According to HSE, a tetragonal SrLa₄Se₅(110) slab (space group I4/mmm, no. 139) (9.1 Å film) (remark: doubtful: it includes the strain energy of another functional's geometry) has a surface energy of 0.47 J/m².
According to r²SCAN, a neutral vacant iron site (VFe) in tetragonal Sc₄FeRh₃ (space group I4/mmm, no. 139) (32-atom cell) has a mean outward shift of the defect site's first shell of neighbours of 0.035 Å and a largest shift of a host atom of 0.037 Å.
According to GGA-PBEsol, an orthorhombic Ti₂NbB₄(010) slab (space group Immm, no. 71) (8.1 Å film) has a surface energy of 4.00 J/m².
At the r²SCAN level, a monoclinic Pt₂Pd₄In(110) slab (space group C2/m, no. 12) (10.7 Å film) shows a work function of 4.81 eV.
According to GGA-PBEsol, a neutral vacant tin site (VSn) in trigonal ZrSn₂O₆ (space group P-31m, no. 162) (27-atom cell, from the pure elements) has a defect formation energy of 11.02 eV.
At the r²SCAN level, the (100) surface of MgTiIrPt (space group I-4m2) (6.2 Å film) shows a density of states within about 0.2 eV of the Fermi level of 0.689 states/eV per atom.
According to PET-OMat-S (machine-learned potential), monoclinic Hf₃TiN₄Se₂ (space group Cm, no. 8) has a bulk modulus of 145 GPa.
According to GGA-PBEsol, the (010) surface of Rb2TiBr4I2 (space group C2/m) (11.2 Å film) has a computed band gap of 1.20 eV.
At the r²SCAN+D3(BJ)+SOC level, a bismuth atom occupying a mercury lattice site (BiHg) in tetragonal MgCdHg₂Se₄ (space group I-42m, no. 121) (10% Bi) shows a computed widest gap near the Fermi level of 0.736 eV and a computed gap between filled and empty levels of 0.000 eV.
At the r²SCAN level, Al substituting for Ge in Ag2FeGeSe4 (space group Pm) (1 in 4) shows a substitution energy of -1.58 eV.
According to HSE, a neutral vacant nitrogen site (VN) (next to 3 Hf, 1 Nb and 2 Ti) in tetragonal Hf₂TiNbN₄ (space group I-4m2, no. 119) (32-atom cell, from the pure elements) (remark: doubtful: it includes the strain energy of another functional's geometry) has a defect formation energy of 2.61 eV.
According to PET-OMat-S (machine-learned potential), the (110) surface of CeN (space group Fm-3m) (7.1 Å film) has a surface energy of 1.29 J/m².